Calculated properties

[DFT-r2SCAN] InGaZnO₄ in the amorphous phase, O atom (bonded to 2 In and 2 Ga; 2.66 Å from the defect) at interstitial H (charge -1; as H on metal; nearest metals Ga at 1.8 Å, In at 2.0 Å, Ga at 2.9 Å, In at 2.9 Å and In at 3.0 Å) (remark: such values missed their lab check; a learned potential made the glass; usually not the lowest form at this charge): ¹⁷O QCC (C_Q) = 3.27 MHz, asymmetry ηQ of the quadrupole coupling tensor = 0.38